harmonic transition-state theory on rev-vdW-DF2 gives the step in which adsorbed C2H5 and adsorbed O react to give adsorbed C2H4 and adsorbed OH on Ir(100) (remark: this method missed its lab check on barriers; a lower path, on which other bonds change too, may exist) a log10 of the forward rate constant in s⁻¹ at 200 °C, per site at unit coverages of 5.8, a log10 of the forward rate constant in s⁻¹ at 300 °C, per site at unit coverages of 6.8, a log10 of the forward rate constant in s⁻¹ at 400 °C, per site at unit coverages of 7.6 and a lg(k_rev/s⁻¹) at 300 °C, site-normalised, unit coverages of 2.3.
harmonic transition-state theory on optB88-vdW//rev-vdW-DF2 gives the reaction CH3OH* → CH3* + OH* on Ru(0001) precovered with 1.3 dmpd per nm² (1.59 nm² cell, dmpd: 2,4-dimethylpentadienyl) (remark: the same calculation in rev-vdW-DF2 missed its lab check on clean surfaces' barriers; a structure isn't fully relaxed) a log10(k_f/s⁻¹) at 200 °C of 0.7, a log10(k_f/s⁻¹) at 300 °C of 3.1, a log10(k_f/s⁻¹) at 400 °C of 4.9, a lg(k_rev/s⁻¹) at 300 °C, site-normalised, unit coverages of -4.1 and a log10 of the unblocked reaction probability per gas-surface encounter at 300 °C (no blocking by the layer) of -7.7.
harmonic transition-state theory on rev-vdW-DF2 gives Rh(cyclo[C(CHCH3)CHCHCHCH])(chd)* dissociation on Rh(211) (forming Rh(chd)* + cyclo[C(CHCH3)CHCHCHCH]*) (chd: 1,3-cyclohexadiene) (remark: this method missed its lab check on barriers; an adsorbate's ring lies on the surface, and has nearly left its metal) a log10(k_f/s⁻¹) at 200 °C of 9.0, a log10(k_f/s⁻¹) at 300 °C of 9.6 and a log10(k_f/s⁻¹) at 400 °C of 10.0.
harmonic transition-state theory on rev-vdW-DF2 predicts that the reaction MoCp2Cl2* + H* → MoCpCl2* + CpH* on Mo(110) precovered with 11.4 H per nm² (lateral cell area: 1.75 nm²) (remark: this method missed its lab check on clean surfaces' barriers; an adsorbed state may be short-lived; only an estimate, as no saddle converged; may be too fast, as any rise to the separated fragments isn't counted) has a log10 of the forward rate constant in s⁻¹ at 200 °C, per site at unit coverages of 4.7, a log10 of the forward rate constant in s⁻¹ at 300 °C, per site at unit coverages of 6.4 and a log10 of the forward rate constant in s⁻¹ at 400 °C, per site at unit coverages of 7.6.
harmonic transition-state theory on rev-vdW-DF2 gives the reaction Cu(dmap)2* → Cu(CH3N(CH3)CH2CH(CH2)O)(dmap)* + H* on Al-terminated θ-CuAl2(001) precovered with 2.7 CH3CH(CH2)CH3 per nm² (1.83 nm² cell, dmap: 1-dimethylamino-2-propoxide) (remark: this method missed its lab check on clean surfaces' barriers; the surface itself rearranges; the layer rearranges into a higher form than its reference, and a lower one may exist; the search may have missed a lower arrangement of the layer; may be too fast, as any rise to the separated fragments isn't counted) a log10(k_f/s⁻¹) at 200 °C of -4.4, a log10(k_f/s⁻¹) at 300 °C of -1.4 and a log10(k_f/s⁻¹) at 400 °C of 0.7.